Simulation summary

When the rhombohedral SrBiO3 (11-20) surface (R3) (O-terminated, with 2 O beneath, from the bulk band edges) is calculated with HSE06, the electron affinity is 2.81 eV.
We ran r²SCAN on the trigonal MgBe2N2 (10-12) surface (P-3m1) (N-terminated, with Be beneath, from the bulk band edges) and found that its electron affinity is 0.29 eV.
We ran r2SCAN+U on the monoclinic Rb2LiVCl6 (31-1) surface (C2/m) (terminated by 2 Cl, with Rb2LiVCl2 beneath, from the bulk band edges) and found that its electron affinity is 5.28 eV.
When the tetragonal MgAl2Te4 (100) surface (I-4) (Te-terminated, with half a layer of Te and MgAl2 beneath, from the bulk band edges) is calculated with HSE06, the electron affinity is 3.76 eV.
We ran r²SCAN on the alpha-NaAsF6 (01-12) surface (F-terminated, with 2 F beneath, from the bulk band edges) and found that its electron affinity is 3.77 eV.
We ran r2SCAN+rVV10 on the (001) surface of Ba2SiTe2S2 (P21/m) (ending in Ba over Te, from the bulk band edges) and found that its electron affinity is 1.97 eV.
We ran r²SCAN on the rhombohedral Ca4RuO6 (10-11) surface (R-3c) (Ca-terminated, with O beneath, from the bulk band edges) and found that its electron affinity is 2.54 eV.
We ran HSE06 on the monoclinic TaNbO4 (100) surface (C2/m) (O-terminated, with Nb beneath, from the bulk band edges) and found that its electron affinity is 3.70 eV.
We ran HSE06 on the monoclinic Al(OH)2Br·2H2O (010) surface (C2/c) (terminated by 2 H, with 2 O beneath, from the bulk band edges) and found that its electron affinity is 1.16 eV.
When the triclinic Ni(N2H5)2(SO4)2 (100) surface (P-1) (terminated by O (out of SO2), with H, SO (out of SO2) and O beneath, from the bulk band edges) is calculated with HSE06, the electron affinity is 3.18 eV.
We ran r2SCAN+rVV10 on the rhombohedral Bi6SnSe10 (0001) surface (R-3m) (Se-terminated, with Bi, Se, Bi, Se, Se, Bi, Se and Sn beneath, from the bulk band edges) and found that its electron affinity is 5.11 eV.
We ran r²SCAN on the (101) surface of chalcopyrite ZnSiP2 (I-42d) (ending in half a plane of P over Zn, from the bulk band edges) and found that its electron affinity is 3.64 eV.
When the orthorhombic Ta3O7F (010) surface (Cmmm) (O-terminated, with Ta beneath, from the bulk band edges) is calculated with HSE06, the electron affinity is 3.51 eV.
We ran r²SCAN on the rutile SnO2 (101) surface (P42/mnm) (O-terminated, with Sn beneath, from the bulk band edges) and found that its electron affinity is 5.99 eV. As measured, SnO2 (P42/mnm) has an electron affinity of 4.8 eV.
We ran HSE06 on the triclinic C24H26Cd2N4O10 (-111) surface (P-1) (H-terminated, with 2 H beneath, from the bulk band edges) and found that its electron affinity is 2.20 eV.
We ran r²SCAN on the tetragonal Zn3BeSe4 (102) surface (I-42m) (Se-terminated, with Zn3BeSe2 beneath, from the bulk band edges) and found that its electron affinity is 3.54 eV.